Simulation summary

According to r²SCAN, ZnHgCd2S4 [Amm2, #38] has a calculated min. direct gap of 1.097 eV. According to DFT-LDA, Pt9NiMn2 [P-3m1, #164] (remark: doubtful: it includes the strain energy of another functional's geometry) has an E_f of -0.15 eV per atom. At the HSE level, In3Ni2Co [P4/mmm, #123] shows a calculated bandgap energy of 0.00 eV. As measured, unstrained MgSe (zinc blende, F-43m) has a band gap of 4.05 eV (300 K). At the HSE level, zinc-blende MgSe [F-43m] (-1.5% biaxial strain in the (110) plane) shows a calculated bandgap energy of 3.63 eV. According to HSE, MoSi2-type PdTi2 (+1.5% biaxial strain in the (110) plane) has a mean density of states in a window of roughly ±0.2 eV centred on E_F of 0.492 states/eV per atom, a mean Fermi velocity ⟨v_F⟩ of 5.397 10⁵ m/s, a strain energy of 5.709 meV atom⁻¹ and an average in-plane stress (tensile positive) of 3.442 GPa. At the GGA-PBEsol level, In3BP4 [Amm2, #38] shows an E_f of 0.02 eV per atom. At the r²SCAN level, OsB [I41md] shows a calculated bandgap energy of 0.00 eV. According to BEEF-vdW, MnFeTe2 [P-4m2] has a mean density of states in a window of roughly ±0.2 eV centred on E_F of 0.516 states/eV per atom, a mean Fermi velocity ⟨v_F⟩ of 3.512 10⁵ m/s, a DOS spin polarization near E_F of 27.21 % and a largest atomic spin magnetic moment of 2.427 μB.